Formula  Space group  Method  Result
SnVSbO$_6$  P-31c, No. 163  r2SCAN+U  V spin moment magnitude (with SOC) 1.53 Bohr magnetons
NbVPd$_2$  P4/mmm, No. 123  r2SCAN + SOC  V orbital magnetic moment (spin quantization axis along c) -0.027 Bohr magnetons; orbital moment per V atom (M ∥ a) -0.017 Bohr magnetons
SrAl$_2$TiO$_6$  C2/c, No. 15  r2SCAN  m$_h$* (7° from c*) 6.2 mₑ; hole effective mass at 7 degrees from the crystallographic a direction 12 mₑ; hole effective mass along the b axis 22 mₑ
RbNaPa$_2$S$_5$  I4/mcm, No. 140  HSE06  computed minimum direct band gap 0.78 eV
La2Co5Ni5  Pmmm  r2SCAN  cell volume per atom 14.4 Å³/atom
Co$_2$PtSi$_2$  P4/mbm, No. 127  r2SCAN  log-log slope of magnetic moment versus volume 4.08; bulk modulus under hydrostatic loading 235 GPa
HfFeCo4  F-43m  r2SCAN  Hf spin moment magnitude (with SOC) 0.36 Bohr magnetons; Fe spin moment magnitude (with SOC) 3.10 Bohr magnetons; Co spin moment magnitude (with SOC) 1.70 Bohr magnetons; spin contribution to the total magnetic moment with SOC 8.66 μB per formula unit
SrMg2MnH8  P-3m1, #164  r2SCAN  closest Mn–H contact distance 1.61 Å; closest Mg–H contact distance 1.90 Å; closest Sr–H contact distance 2.68 Å
Ca$_2$Rh$_5$ZnP$_2$  P4/mbm, No. 127  r2SCAN  unscreened Drude ħω_p 2.97 eV; minimum unscreened plasma energy over polarizations 1.84 eV; lowest bulk plasmon energy 18.04 eV; absorptance averaged over the solar spectrum in the opaque limit 45 %; VLT (10 nm film) 27 %; bandwidth of hyperbolic dispersion 0.00 eV
C$_{18}$H$_{13}$NO$_4$  P-1, No. 2  r2SCAN+rVV10 shifted to the HSE06 gap  n$_∞$ 1.81; electronic part of the relative permittivity (ε$_{el}$) 3.29; refractive index at 589 nm 1.87; Δn(λ → ∞) 0.309; birefringence Δn at 589 nm 0.346; ν$_d$ 20
Zn$_3$Fe$_2$O$_7$  Cmc2$_1$, No. 36  HSE06  computed minimum direct band gap 1.60 eV
Mg$_3$Pd$_2$Ga  Fd-3m, No. 227  r2SCAN  avg. Bader charge (Mg) 1.46 e; avg. Bader charge (Pd) -2.21 e; avg. Bader charge (Ga) 0.04 e
LiGaSnO$_4$  Imma, No. 74  r2SCAN shifted to the HSE06 gap  n$_a$(589 nm) 1.86; n$_b$(589 nm) 1.84; RI at 589 nm (along c) 1.86
Ni$_2$IrPt$_2$  R-3m, No. 166  r2SCAN  density of electronic states at ε$_F$ 1.29 per eV per atom
Rb2PbHfTe4  P2/m  HSE06  computed minimum direct band gap 1.00 eV; computed energy gap including spin-orbit interaction 0.75 eV; computed lowest direct energy gap with spin–orbit effects 0.84 eV
ordered Hf$_{0.5}$Zr$_{1.5}$Sn  P-4m2, No. 115  r2SCAN  log-log slope of magnetic moment versus volume 3.10; bulk modulus under hydrostatic loading 106 GPa